Calculated properties

1. Ir<sub>4</sub>GeSi<sub>3</sub> [R3]: DFT (LDA) (remark: doubtful: it includes the strain energy of another functional's geometry) formation enthalpy -0.51 eV/atom
2. RuNiAl2 [P4mm]: DFT-PBE formation enthalpy -0.66 eV/atom
3. Si7C3Ge4 [R3m]: PET-MAD-S 1.6 (machine-learned potential) formation enthalpy 0.29 eV/atom
4. LiInMn<sub>4</sub>O<sub>10</sub> [Pm]: PBE+U formation enthalpy -1.64 eV/atom
5. BaCaRu<sub>2</sub>O<sub>6</sub> [Amm2]: AM05 (remark: doubtful: it includes the strain energy of another functional's geometry) formation enthalpy -1.79 eV/atom
6. Zr<sub>2</sub>Si<sub>3</sub>C<sub>3</sub>Sn<sub>2</sub> [P3m1]: rev-vdW-DF2 formation enthalpy 0.26 eV/atom
7. AlPN<sub>2</sub> [Pmma]: DFT (LDA) (remark: doubtful: it includes the strain energy of another functional's geometry) formation enthalpy -0.56 eV/atom
8. GeSi5N8 [Pm]: PET-OMAD-S+D3(BJ) (machine-learned potential) formation enthalpy -1.15 eV/atom
9. CoNi<sub>2</sub>Si<sub>6</sub> [I4/mmm]: PET-OMat-S (machine-learned potential) formation enthalpy -0.41 eV/atom
10. LiAuS2 [C2/c]: PBE+D4 (remark: doubtful: it relaxed to a cell whose proportions differ from the given one's by over 8%) formation enthalpy -0.54 eV/atom
11. lacunar spinel Mo<sub>4</sub>GaSe<sub>8</sub>: DFT-PBEsol formation enthalpy -0.63 eV/atom
12. Ti<sub>2</sub>NbN<sub>3</sub> [Pmmm]: DFT-r2SCAN formation enthalpy -1.70 eV/atom
13. CdSc<sub>2</sub>SnO<sub>6</sub> [P-6m2]: DFT-PBEsol (remark: doubtful: it includes the strain energy of another functional's geometry) formation enthalpy -2.30 eV/atom
14. In2AlSb3 [I-4m2]: PET-OMat-S (machine-learned potential) formation enthalpy -0.11 eV/atom
15. LaLuO<sub>3</sub> [I4/mcm]: DFT-PBEsol formation enthalpy -3.57 eV/atom
16. Sr<sub>2</sub>BiTaO<sub>6</sub> [P4/mmm]: MACE-MPA-0 (machine-learned potential) formation enthalpy -2.49 eV/atom
17. CdAl<sub>2</sub>Bi<sub>2</sub> [Cmmm]: DFT (LDA) formation enthalpy 0.24 eV/atom
18. La<sub>2</sub>CdSn [Amm2]: RPBE formation enthalpy -0.53 eV/atom
19. SnSi<sub>2</sub>CGe<sub>2</sub> [P3m1]: DFT-PBEsol formation enthalpy 0.46 eV/atom
20. hexagonal WO<sub>3</sub> [P6/mmm]: RPBE (remark: doubtful: it includes the strain energy of another functional's geometry) formation enthalpy -1.97 eV/atom [measured: WO3 (P21/c): formation enthalpy = -194 kcal/mol (298 K)]
21. TaNbN2 [P-3m1]: DFT-r2SCAN (remark: doubtful: it includes the strain energy of another functional's geometry) formation enthalpy -1.30 eV/atom
22. Ga<sub>2</sub>InAlP<sub>4</sub> [P3m1], P3m1 ordering, 30% unlike pairs: DFT (LDA) (remark: doubtful: it includes the strain energy of another functional's geometry) formation enthalpy -0.37 eV/atom
23. CdZnSnGeO<sub>6</sub> [R3]: MACE-MPA-0 (machine-learned potential) formation enthalpy -1.61 eV/atom
24. CoAuSn<sub>8</sub> [C222]: DFT-r2SCAN formation enthalpy 0.05 eV/atom